First-principles data

At the r²SCAN level, CuTeF$_{6}$ (space group P$\bar{1}$) shows an elastic modulus c$_{11}$ of 37.7 GPa, an elastic modulus c$_{12}$ of -6.4 GPa, an elastic modulus c$_{13}$ of 19.5 GPa, an elastic modulus c$_{22}$ of 28.3 GPa, an elastic modulus c$_{23}$ of 16.9 GPa and an elastic modulus c$_{33}$ of 61.2 GPa.